Computed values

When decohesion at a (111) layer of tin atoms substituting for copper in Cu [No. 225] (Sn coverage 2.01 atoms nm⁻² or 1 per 9 primitive 1×1 cells, no net cell charge, cleavage through a 2.06 Å interlayer gap, Sn on the relaxed free surface after separation) is calculated with r2SCAN meta-GGA, the Sn Bader charge is 0.24 e, the shortest tin-copper distance is 2.633 Å and the signed perpendicular distance Δz of Sn above the outermost atom of the host is 0.62 Å.
When Sn interstitial in a-W64B20N16 (seeded in the largest open-volume sites and relaxed, site-averaged) is calculated with r2SCAN meta-GGA (remark: a learned potential made the glass), the Bader charge of Sn at the saddle point of the lowest-barrier hop is -0.04 e, the Bader volume of Sn at the saddle point of the lowest-barrier hop is 19.3 Å^3, the local magnetic moment of Sn at the transition state of the lowest-barrier jump is 0 μ_B and the dNN(Sn) at the saddle point of the lowest-barrier hop is 2.53 Å.